Calculated properties

excess Hf atom in non-crystalline Cu50Zr50, relaxed from the largest voids, mean over sites / DFT-r2SCAN (remark: a learned potential made the glass) / q_Bader(Hf) at the lowest-barrier saddle point 0.64 e / Bader atomic volume of Hf at the saddle point of the lowest-barrier jump 18.8 Å3 / m_Hf at the transition state (TS) of the lowest-barrier hop 0 μB / minimum Hf–neighbour separation at the saddle point of the most facile hop 2.55 Å
hydroxylated h-La2O3(0001) with 10.0 OH nm⁻², Hf atom (in C7H11HfN; bonded to N and 5 C, and to 2 O of the surface) of the adsorbed product of the step O-H* + O-Hf(C5H5)(NMe2)2* → (O)2Hf(C5H5)(NMe2)* + HNMe2 (earlier: HfCp(NMe2)3 binds at O-H and loses NMe2 as HNMe2), coverage 0.83 per nm² / r²SCAN on r²SCAN+rVV10 geometries (remark: one of several forms of this termination; the surface is metastable, as it has a lower form; the product may have lower forms; a little less sure, as it converged slowly) / Bader charge of Hf with the core hole (hole charge included) 2.36 e / extra electrons in the adsorbate's Bader volumes with the core hole relative to the ground state (overestimate of charge transfer) 0.48
trigonal Nb2N (diniobium nitride) [No. 162], substitutional Hf impurity at the Nb site (Hf_{Nb}) / DFT-r2SCAN / Hf Bader charge 1.38 e / local magnetic moment on Hf 0 μB / trace of the relaxation volume tensor 2.2 Å3 / minimum Hf-N distance 2.19 Å
zircon-type hafnium silicate, Si vacancy neighboring a substitutional F impurity at the O site (V_{Si}–F_{O}), charge -3, atom: Hf with 7 O at 1.97 to 2.41 Å and 1 F at 2.21 Å, 2.2 Å from the defect / DFT-r2SCAN / QTAIM atomic charge of Hf in the ground state 2.72 e / change in Hf Bader charge relative to the perfect crystal -0.02 e
Hf adatom on a free-standing 1T-TiS2 monolayer with a nearest-neighbour S divacancy across the layer, one vacancy in the top and one in the bottom face, where it lands / r²SCAN+rVV10 / net Bader charge of Hf 1.43 e / shortest Hf-S distance 2.41 Å / shortest Hf-Ti distance 2.83 Å
cubic TiN (titanium nitride) [No. 225], vacancy-mediated migration of Hf, on Ti's site, paired with a vacancy of Ti / DFT-r2SCAN / net atomic charge of Hf from Bader analysis, lowest-energy state 2.21 e / μ(Hf) in the lowest-energy state 0 μB / ΔV_rel (ground state) 2.0 Å3 / d_min(Hf-N) in the lowest-energy configuration 2.12 Å